1,3-dimethylimidazol-2-ylidene adsorbed on hydroxylated α-Al2O3(0001), with 15.3 bridging OH per nm² (coverage 0.73 per nm², intact) was studied in HSE06-D3//r2SCAN+rVV10 (remark: not checked against measurements), where its electronic adsorption energy ΔE_ads, exothermic negative equals -0.97 eV.

an isolated neutral Sr–Au atom pair (lowest state found, impact parameter b = 0, vs. Ecm) was studied in scalar-relativistic PBE0 (remark: not checked against measurements), where its internuclear separation at closest approach for E = 1000 eV equals 0.718 Å and its internuclear separation at closest approach for E = 3000 eV equals 0.523 Å.